HSE06 on r2SCAN+rVV10 geometries run on wurtzite GaN with Sr on 12.5% of the cation sites and Ge on 12.5% of the cation sites, stress-free, one quasi-random Ga36Sr6Ge6N48 cell, lowest unconstrained path found for polarization reversal in 48 formula units finished: calculated energy band gap (at the transition state) = 1.80 eV
DFT (r2SCAN) run on zinc blende gallium(III) antimonide (F-43m, cubic), H_i–V_Sb complex, charge 0, Cs symmetry, local vibrational mode: the 2nd highest of 3, a bend or wag of H across its bond to Ga finished: harmonic vibrational frequency = 482 1/cm, harmonic vibrational frequency (64-site supercell, single k-point) = 469 1/cm, harmonic vibrational frequency of the deuterated defect (H → D) = 345 1/cm
DFT (r2SCAN) run on Si (Fd-3m), interstitial Be at the 90° Shockley partial, Burgers vector 1/6⟨112⟩, line along ⟨110⟩, glide plane (111), core structure: glide set, with the single-period reconstruction, one defect per 15.4 Å of line (remark: this method missed its lab check; the clean core has a lower form, which was corrected for) finished: binding energy to the dislocation (positive = attractive) for a mid-gap Fermi level, charge state 0 at the core and +1 in the bulk = 1.02 eV, dislocation binding energy of the defect with charge +2, positive if attractive = 0.56 eV, dislocation binding energy of the defect with charge +1, positive if attractive = 0.72 eV, dislocation binding energy of the defect with charge 0, positive if attractive = 1.18 eV
rev-vdW-DF2 run on the reaction Ir(EtCp)(chd)* → Ir(chd)* + (EtCp)* on Ir(111) precovered with 7.4 O per nm², 1.61 nm² cell, chd: 1,3-cyclohexadiene (remark: this method missed its lab check on clean surfaces' barriers; only an estimate, as no saddle converged; it binds differently on the clean surface; the clean surface's value is doubtful) finished: transition-state destabilisation relative to the clean surface, both energies referenced to the gas (positive = less stable) = 0.35 eV
optB88-vdW on rev-vdW-DF2 geometries run on bare Ag(111), ordered monolayer of the phosphonic acid C11H23O3P (R-PO(OH)2 → RPO3H* + ½ H2, R = undec-10-enyl), 3.47 molecules per nm², 1 per cell (remark: not checked against measurements) finished: energy change per molecule on reaction of the gas with the uncoated surface (negative if energy is released) = -2.38 eV
hybrid DFT (HSE06) run on β-gallia (C2/m, monoclinic), N_O–Li_Ga complex, charge +2, spin 1/2, on the Ga site with 4 O at a mean 1.84 Å and the O site with 3 Ga at a mean 1.87 Å, about C1 symmetry, nucleus: Ga with 6 O at 1.91 to 2.17 Å, 3.03 Å from the atom with the most spin (remark: the isotropic part lacks core polarization) finished: principal value of A(⁶⁹Ga) closest to zero = 30.5 MHz, intermediate-magnitude principal value of the ⁶⁹Ga hyperfine tensor = 31.0 MHz, ⁶⁹Ga principal hyperfine coupling constant (largest in magnitude) = 43.3 MHz
r2SCAN+rVV10 run on N-covered Ru(10-10) at a coverage of 17.4 N atoms/nm², starting from the clean surface, 0.92 nm² cell (remark: a rebuilt layer, which a real surface needn't reach; from a provisional projection; r2SCAN+rVV10's magnetism here may be an artefact) finished: mean ICOHP in the starting surface of the ruthenium–ruthenium back bonds that remain intact, surface Ru subsequently bonded to 1 added N = -1.50 eV, final-state average ICOHP of the unbroken back bonds to Ru of surface Ru atoms having 1 added N neighbours = -1.34 eV
RPBE//r2SCAN+rVV10 run on hydroxylated wurtzite ZnO(0001), OH_br density = 5.6 nm⁻² (br = bridging), reaction O-ZnEt* + H2O2 → O-Zn(OEt)* + H2O (oxidant's insertion; following O-H* + ZnEt2 → O-ZnEt* + C2H6; the grafted Zn is bonded to one O and one OH of the surface), 1.08 nm² cell (remark: not checked against measurements; a higher saddle may lie on the way; other bonds change too; the polar slab has an unscreened field; the saddle covers only a later part of the step; the saddle covers only part of the step) finished: reverse barrier from the adsorbed products = 2.97 eV
PBEsol on r2SCAN geometries run on B_Ti substitutional defect in amorphous Ru50Ti50, mean over sites (remark: not checked against measurements; a learned potential made the glass; only 1 site gave a value) finished: E_sub (vs. bulk B and bulk Ti) = 1.24 eV
rev-vdW-DF2 run on α-cristobalite SiO2(101) surface with 4.9 single silanol groups per nm², band of the bend of OH bonded to C and Hf (mixed with the wag of CH2 bonded to C and O; twist of CH2 bonded to C and O; the higher in wavenumber of 2 such; one mode per cell) at the reacting site after the step O-HfCl3* + glycol → O-HfCl2(OCH2CH2OH)* + HCl (earlier: HfCl4 binds at O-H and loses Cl as HCl), 1.6 nm² cell (remark: not checked against measurements; the product may have lower forms) finished: infrared band strength per cell for out-of-plane polarisation = 9.1 km/mol
DFT (r2SCAN) run on cubic zinc telluride, H_i defect, charge +1, C3v symmetry, local vibrational mode: the 2nd highest of 2, a bend or wag of H across its bonds to Te and Zn, 2-fold degenerate (remark: less sure, as it changed much with one k-point) finished: harmonic vibrational frequency = 322 1/cm, harmonic vibrational frequency of the deuterated defect (H → D) = 241 1/cm
DFT (r2SCAN) run on a-In-Ga-O (cation ratio In:Ga = 1:5), Ga atom (with a share of the trapped electrons; neighbours O at 1.91, 1.91 and 1.94 Å; nearest metal Ga at 2.49 Å; 2.48 Å from the defect) at an O vacancy holding one H (charge -1; as H on metal; the missing O was bonded to 3 Ga; nearest metals Ga at 1.6 Å, Ga at 1.8 Å, Ga at 2.5 Å, Ga at 3.4 Å and Ga at 3.6 Å) (remark: such values missed their lab check; a learned potential made the glass; metals trap two of the electrons, and in HSE06 such forms are almost never as stable as charge +1) finished: nuclear quadrupole coupling constant C_Q of ⁷¹Ga = -22.0 MHz, EFG asymmetry parameter η = 0.75
RPBE on rescaled rev-vdW-DF2 geometries run on outward migration of nitrogen at the Si/Ti-terminated (0001) surface of Ti5Si3, the most weakly bound atom of an adsorbed layer of 10.4 N atoms/nm² (5 per cell), with the others left on the surface, from its most stable site 2.15 to 4.3 Å deep to that up to 2.15 Å deep (remark: not checked against measurements; metastable, as a structure with one of the layer's atoms under the surface lies lower; not the effective barrier, as the route passes a lower minimum that would trap the atom) finished: transition-state energy relative to the initial state, excluding zero-point energy = 2.38 eV
r2SCAN with a full core hole run on a-In-Zn-O (cation ratio In:Zn = 5:1), O atom (neighbours In at 2.03 Å (which has 5 O), In at 2.06 Å (5 O), In at 2.12 Å (5 O)), defect-free, quenched sample 5, 1 eV broadening, energy scale calibrated to ZnO's measured peak (remark: such values missed their lab check; a learned potential made the glass) finished: O K-edge XANES onset energy at σ = 0.25 Mb = 531.47 eV, center of gravity of the O K-edge absorption from 528 to 548 eV = 538.52 eV, oxygen K-edge absorption peak energy (1st of 2 peaks) = 533.1 eV, absorption peak position E_peak at the O K edge (peak 2 of 2) = 538.1 eV
RPBE ΔSCF on r2SCAN+rVV10 geometries run on bare TiN(100), Si atom (in Cl3Si; bonded to 3 Cl, and to Ti of the surface; one of 2 alike) of the adsorbed product of the step Si2Cl6 → SiCl3* + SiCl3* (SiCl3 = trichlorosilyl), coverage 0.86 per nm² (remark: not checked against measurements; the product may have lower forms) finished: Si 2p3/2 CLS (reference: Si bonded to 3 Cl and Si in Si2Cl6 gas, adsorbate-free surface WF added) = -4.50 eV
rev-vdW-DF2 run on decomposition of adsorbed CHCHCHCHCCH to adsorbed CHCHCHCH and adsorbed CHC on Hf/N-terminated HfN(100) (remark: not checked against measurements) finished: ΔE_rxn (species adsorbed separately) = 0.65 eV
DD-PBE0 on HSE06 geometries run on wurtzite aluminium nitride (P6_3mc, hexagonal), H_i–Ca_Al complex, charge +1, spin 1/2, about C1 symmetry, nucleus: Al with 4 N at 1.85 to 1.94 Å, 1.94 Å from the atom with the most spin finished: e²qQ/h of ²⁷Al = 9.42 MHz, Voronoi spin population of the atom = -0.001 electrons
DFT (r2SCAN) run on V_O with added H near the a-Al2O3/a-SiO2 interface, 0.5 Å into the amorphous SiO2 from interface 1 (remark: one site in one model; an unsure charge correction; not checked against measurements) finished: E_b(H) at constant q = +1 (vs. free H atom, E_b > 0 means bound) = 4.59 eV, binding energy E_b referenced to an isolated H atom, positive for a bound state, for the Fermi level at the middle of the amorphous Al2O3 band gap = 3.10 eV
DFT (r2SCAN) run on Ru2Al3 (I4/mmm), free-standing 1.86 nm thick (101) film, 31 atomic layers, both faces Al-terminated and cut 0.58 Å above the next Al layer, 300 K, current along [010], by projection on atomic spheres finished: relative contribution of atomic layer 1 from the top (aluminum) to the ballistic conductance = 0.7 %, relative contribution of atomic layer 2 from the top (aluminum) to the ballistic conductance = 1.5 %, relative contribution of atomic layer 3 from the top (ruthenium) to the ballistic conductance = 13.2 %, relative contribution of atomic layer 4 from the top (ruthenium) to the ballistic conductance = 5.6 %, relative contribution of atomic layer 5 from the top (aluminum) to the ballistic conductance = 0.7 %, relative contribution of atomic layer 6 from the top (aluminum) to the ballistic conductance = 0.4 %
DFT (r2SCAN) run on trigonal ditantalum carbide (Ta2C) (P-3m1, trigonal), Re_i migration finished: Bader charge on Re in the most stable configuration = -1.69 e, local magnetic moment on Re in the most stable configuration = 0 μB, relaxation volume Ω_rel of the lowest-energy state = 23.4 Å^3, nearest rhenium-tantalum separation in the lowest-energy state = 2.43 Å, nearest rhenium-carbon separation in the lowest-energy state = 2.43 Å
r2SCAN+rVV10 with HSE06 band edges run on Al2SbAs (P-4m2), interstitial Si, an ordered alloy, in the growth that favours it most, with chemical potentials relative to the elements of 0 eV for Si (remark: a lower state may be missing; not checked against measurements) finished: defect formation energy ΔH_D,q (q = +2, E_F = E_V) = 1.48 eV, defect formation energy ΔH_D,q (q = +1, E_F = E_V) = 2.40 eV, defect formation energy ΔH_D,q (q = 0, E_F = E_V) = 3.31 eV, defect formation energy with E_F halfway between the VBM and CBM = 2.81 eV
DFT-LDA run on NaCl-type SrO with 2 Be substituted for Sr per 16 formula units, one quasi-random cell, stress-free, space group P-1, pseudocubic axes a ≤ b ≤ c (remark: the same calculation in PBEsol on the r2SCAN+rVV10 structure missed its lab check) finished: electronic dielectric constant along a = 3.72, high-frequency dielectric constant along b = 3.72, clamped-ion dielectric constant in the c direction = 3.70
PBEsol ΔSCF on r2SCAN+rVV10 geometries run on clean GaAs(110) slab, O atom (in H2O; bonded to 2 H, and to Ga of the surface; donating an H bond to O) of reacted H2O2 (split into H2O (on Ga) and O (on As and Ga)), coverage 0.74 per nm² (remark: its lab check passed, but had no case like this; other products may be lower) finished: BE(O 1s) relative to E_vac of the surface prior to adsorption (single-line experimental calibration) = 538.41 eV
rev-vdW-DF2 run on surface reaction cyclo[C(CH2CH2)CHCHCHCH](ads) → cyclo[C(CHCH2)CHCHCHCH](ads) + H(ads) on RuAl(110) with mixed Al/Ru termination finished: length of the breaking C-H bond in the transition state = 1.42 Å, imaginary frequency of the transition state (magnitude, rigid slab) = 647 1/cm, net atomic Bader charges summed over the adsorbate in the transition state = -1.05 e, zero-point energy correction to the forward activation energy = -0.13 eV
HSE06 on r2SCAN geometries run on GaP (F-43m), As on Ga's site at the Ga core of the perfect 60° dislocation, Burgers vector 1/2⟨110⟩, line along ⟨110⟩, glide plane (111), core structure: glide set, with a 5/7 ring and a single period, one defect per 15.4 Å of line (remark: the same calculation in r2SCAN missed its lab check in Si) finished: binding energy to the dislocation (positive = attractive) for a mid-gap Fermi level, charge state 0 at the core and +1 in the bulk = 2.95 eV, dislocation binding energy of the defect with charge 0, positive if attractive = 3.02 eV
hybrid DFT (HSE06) run on rutile titania (P4_2/mnm, tetragonal), H_i–Ga_Ti complex, charge -1, spin 1/2, about C1 symmetry, nucleus: Ga with 6 O at 1.94 to 2.03 Å, part of the defect, 3.5 Å from the atom with the most spin (remark: the isotropic part lacks core polarization) finished: principal value of A(⁶⁹Ga) closest to zero = 1.52 MHz, intermediate-magnitude principal value of the ⁶⁹Ga hyperfine tensor = 1.65 MHz, ⁶⁹Ga principal hyperfine coupling constant (largest in magnitude) = 2.48 MHz
DD-PBE0 on r2SCAN geometries run on nickel interstitial in amorphous Nb2O5, mean over cells' lowest sites (remark: not checked against measurements; a learned potential made the glass; charge or spin leaves the guest in some cells) finished: (2+/+) charge transition level above the VBM = 3.73 eV
r2SCAN+rVV10 run on pristine Cu(111) surface, reaction Pt(MeCp)Me3 → Pt(MeCp)Me2* + Me* (dissociative adsorption), 0.88 nm² cell (remark: crowded by its periodic images) finished: zero-point energy correction to the activation energy from the adsorbed state = -0.05 eV, difference in zero-point energy between the transition state and the separated reactants = -0.10 eV
RPBE run on N diffusion along the coincidence interface of Ru(0001) with N-terminated TiN(111), matched at 16:13 surface cells, rotated by 13.9°, TiN strained by 0.3% and 0.3% (remark: the same calculation in r2SCAN missed its lab check; an idealized interface; some host atoms leave their sites in the lowest form) finished: energy penalty for interstitial occupancy by N relative to its most stable state there = 0.00 eV
HISS run on O_i defect in amorphous In-Zn oxide, cation ratio In:Zn = 1:1, at a site where it rests at charge 0 as a peroxide ion, with O bonded to Zn at 1.99 Å, Zn at 2.16 Å, In at 2.21 Å, and O bonded to Zn at 2.12 Å, Zn at 2.19 Å, In at 2.30 Å (remark: a learned potential made the glass; not checked against measurements, and a related check on crystals missed; a single hole may be bound too weakly; one site in one model; includes a lasting rearrangement of the glass) finished: (0/-) charge transition level below the CBM = 0.78 eV, (-/2-) charge transition level below the CBM = 1.50 eV, (-/2-) charge transition level above the VBM = 1.45 eV
DFT (r2SCAN) run on Nb_Hf defect near the interface between amorphous HfO2 and the amorphous SiO2 beneath it, 0.2 Å into the amorphous HfO2 from interface 2, at a site bonded to 7 O (remark: one site in one model; a metastable level in HSE06; includes a wider rearrangement of the stack; not converged with the cell's size; the same calculation in HSE06 missed its lab check) finished: -2/-3 trap level above the valence band edge of amorphous HfO2 = 3.35 eV
DFT (r2SCAN) run on non-crystalline In–Ga–Zn oxide with [In]:[Ga]:[Zn] = 3:2:1, Zn atom (neighbours O at 1.94, 1.99, 2.08 and 2.17 Å; H at 1.85 Å; nearest metal In at 3.08 Å; 1.85 Å from the defect) at interstitial H (charge -1; as H on metal; nearest metals Zn at 1.8 Å, In at 1.9 Å, Ga at 2.6 Å, Ga at 3.0 Å and In at 3.0 Å) (remark: not checked against measurements; a learned potential made the glass; usually not the lowest form at this charge; without the cell's charged background, about 0.2 eV higher per unit of positive charge; with the core hole its sign may differ) finished: Zn 1s BE shift (initial state only) vs. mean Zn BE of the defect-free film = 0.05 eV, initial-state Zn 1s core-level shift (CLS) from the same atom's binding energy in the pristine structure = -0.12 eV